Calculated properties

Sc2Mo3Si4 [P21/c] by r2SCAN meta-GGA → volume 15.6 A^3/atom
KLuPo2 [#194] by r2SCAN+rVV10 → volume 36.3 A^3/atom